1. FeRhS4 [P21/c]: SevenNet-0 (machine-learned potential) VRH shear modulus G 43.49 GPa, VRH-averaged elastic modulus E 117.1 GPa, isotropic Poisson ratio (VRH) 0.346, polycrystalline longitudinal sound velocity 5.814 km s⁻¹, transverse sound velocity v_t of the polycrystalline aggregate 2.823 km s⁻¹, elastic Debye temperature θ_D 386.8 K
2. Si5C3Sn2 [#8]: MACE-MPA-0 (machine-learned potential) VRH shear modulus G 44.97 GPa, VRH-averaged elastic modulus E 118.5 GPa, highest Γ-point phonon frequency of the simulation cell 660.5 1/cm, isotropic Poisson ratio (VRH) 0.318, H_V (empirical estimate) 6.790 GPa, polycrystalline longitudinal sound velocity 6.318 km s⁻¹